A-neodymia, (0001) in-plane biaxial strain of +1.5%; LAK; magnetic moment per atom: 1.2 μ_B/atom
ZrVS4 [P-3m1, trigonal], +1% biaxial strain parallel to (0001), zero out-of-plane strain; PBE+D3(BJ); magnetic moment per atom: 0.2 μ_B/atom
nickel dibromide (NiBr2), freestanding sheet, uniaxial strain εyy = +1%, y in-plane and ⊥ shortest lattice vector; DFT (PBE); magnetic moment per atom: 0.7 μ_B/atom
Fe2PtNi5 [Cmmm, orthorhombic]; DFT (PBEsol); magnetic moment per atom: 1.2 μ_B/atom
bcc elemental iron, (001) in-plane biaxial strain of +2%; DFT (PBE); magnetic moment per atom: 2.2 μ_B/atom [expt.: unstrained Fe (Im-3m): saturation moment per atom 2.22 μB (bulk)]
VFeIrGe [F-43m, cubic]; RPBE (remark: not the ground state); magnetic moment per atom: 0.5 μ_B/atom
MnFePt2 [P2/m, monoclinic], lattice fixed to that of MnFeCo2; DFT (PBEsol); magnetic moment per atom: 1.3 μ_B/atom
Fe3Ni [Pm-3m, cubic], lattice fixed to that of Fe3Pt; RPBE; magnetic moment per atom: 2.2 μ_B/atom